* hexagonal La1 Pt5 [P6/mmm]: PBE (remark: doubtful) density of states within about 0.2 eV of the Fermi level 0.631 states/eV per atom
* SrNi2As2 [P4/nmm], on the lattice of SrPt2As2: r2SCAN density of states within about 0.2 eV of the Fermi level 0.702 states/eV per atom
* PtSi [P213]: PBE density of states within about 0.2 eV of the Fermi level 0.240 states/eV per atom
* hexagonal TaB2: rSCAN density of states within about 0.2 eV of the Fermi level 0.323 states/eV per atom, mean Fermi velocity 9.042 10⁵ m/s
* tetragonal Co2 Hf1 Si2 [I4/mmm], -3% biaxial strain in the (001) plane: rSCAN density of states within about 0.2 eV of the Fermi level 0.405 states/eV per atom
* Ta [Im-3m], at 6 GPa: r2SCAN density of states within about 0.2 eV of the Fermi level 1.226 states/eV per atom, mean Fermi velocity 6.340 10⁵ m/s
* tetragonal Mo6 Ni1 Pt1 [P4/mmm], on the lattice of Fe6PtNi: PBE+rVV10L density of states within about 0.2 eV of the Fermi level 1.121 states/eV per atom
* orthorhombic Hf1 Mo2 Si4 Zr1 [Pmm2]: r2SCAN density of states within about 0.2 eV of the Fermi level 0.490 states/eV per atom